Formula, Space group, Case, Method, Remark, Result
Ag at the coincidence-site-lattice (CSL) interface of Cu(111) and trigonal Ta2N(0001) with Ta termination, -, "one solute atom per 0.72 nm², matched at 13:9 surface cells, rotated by 13.9°, Ta2N strained by -1.2% and -1.2%", r²SCAN, "not checked against measurements; an idealized interface, with no sites tried inside the Ta2N; the conductor would break within itself first", free-surface segregation energy from a substitutional site in bulk Cu (negative if bound) (solute on the Ta2N fracture surface) -0.73 eV
clean TiC(100) surface with an adsorbed Co_3 cluster, -, "lowest form found, unreacted with the surface", r2SCAN+rVV10, "this method missed its lab check; the reference is hcp Co, though this method puts fcc lower", energy per atom relative to the bulk metal 1.24 eV
an isolated pair of neutral H and Ru atoms, -, lowest electronic state found, scalar-relativistic r2SCAN, -, highest occupied orbital energy (0.6 Å apart) -4.88 eV; highest occupied orbital energy (0.7 Å apart) -4.86 eV; highest occupied orbital energy (0.8 Å apart) -4.78 eV; highest occupied orbital energy (0.9 Å apart) -4.70 eV; highest occupied orbital energy (1 Å apart) -4.64 eV; highest occupied orbital energy (1.1 Å apart) -4.59 eV
amorphous In-Ga-Zn-O (In:Ga:Zn = 1:3:2), -, "Zn atom (bonded to 4 O; 3.65 Å from the defect) at an O vacancy holding one H (charge -1; as H on metal; the missing O was bonded to 3 Ga; nearest metals Ga at 1.6 Å, Ga at 1.8 Å, Ga at 2.1 Å, Ga at 3.4 Å and Ga at 3.6 Å)", r²SCAN, "not checked against measurements; a learned potential made the glass; metals trap two of the electrons, and in HSE06 such forms are almost never as stable as charge +1; without the cell's charged background, about 0.2 eV higher per unit of positive charge; with the core hole its sign may differ", initial-state Zn 1s binding-energy shift (relative to its element's mean in the defect-free film) 0.03 eV; initial-state Zn 1s binding-energy shift (relative to the same atom without the defect) 0.03 eV
amorphous In-Zn oxide (In:Zn = 1:3), -, "O atom (bonded to 1 In and 4 Zn at 1.98 to 2.29 Å), defect-free, quenched sample 2", LAK on r2SCAN geometries, such values missed their lab check; a learned potential made the glass, quadrupole coupling C_Q of ¹⁷O -1.58 MHz
"aqueous-phase reaction of HF, aided by H3O⁺, with the silicon nitride model compound Si(NHSiH3)(NH2)2-NHSiH3 to break the Si–N bond", -, "3 further explicit waters, etchant at 1 mol/L, its parts already together, an alternative to the lowest path found, associative path", PBE0-D3(BJ)/SMD//B3LYP-D4, this method missed its lab check; ωB97M-V's Si-N barriers are far below those from measured etch rates, Gibbs energy barrier at 25 °C (largest rise from the reactants or any minimum reached first) 50.7 kJ/mol
reaction WOF4(g) + 5/3 Si3H8(g) → WSi2(s) + 2 SiF2(g) + SiO(g) + 20/3 H2(g), -, -, r2SCAN+rVV10//rev-vdW-DF2, "this method missed its lab check, putting depositions too far uphill", electronic reaction energy 0.46 eV; reaction free energy with each gas at 1 bar (200 °C) -3.74 eV; reaction free energy with each gas at 1 bar (300 °C) -4.53 eV; reaction free energy with each gas at 1 bar (400 °C) -5.32 eV
wurtzite zinc oxide, #186, substitutional Ca impurity at the Zn site, r²SCAN, -, "distance from the Ca atom to its nearest neighbour, O (charge 0) 2.19 Å; displacement of the Ca atom from the lattice site (charge 0) 0.02 Å"
polar orthorhombic (Pca21) ZrO2 with Yb on 18.8% of the cation sites and compensating vacancies on 4.69% of the O sites, -, "stress-free, one quasi-random Zr26Yb6O61 cell, uniform polarization reversal through the tetragonal structure", r2SCAN+rVV10, not checked against measurements; the polar phase is strongly distorted; the reversed state isn't stable, barrier to reach the tetragonal phase 2.6 meV per formula unit
"AlN, layered hexagonal, buckling suppressed by constraint, Gd dopant on 8.33% of cation sites", -, "clamped to the wurtzite phase's (0001) plane at +1% biaxial strain, one quasi-random Al44Gd4N48 cell", GGA-PBEsol, the same calculation in HSE06 missed its lab check; 4f levels left out, calculated band gap (counting any defect levels) 2.42 eV
Cu, Fm-3m, "free-standing 5.01 nm thick (100) film, 28 atomic layers, 300 K, current along [001]", PBEsol on rescaled r2SCAN geometries, not checked against measurements, ballistic conductance per width (Fermi level shifted by -0.2 eV) 68.1 G₀/nm; ballistic conductance per width (Fermi level shifted by -0.1 eV) 69.2 G₀/nm; ballistic conductance per width (Fermi level shifted by +0.1 eV) 71.5 G₀/nm; ballistic conductance per width (Fermi level shifted by +0.2 eV) 71.6 G₀/nm
the gas-phase dissociative ionization e⁻ + SiCl4 → SiCl3 + Cl⁺ + 2 e⁻, -, -, B2GP-PLYP-D3(BJ)//ωB97X-D3(BJ), not checked against measurements, thermochemical threshold energy at 0 K 17.48 eV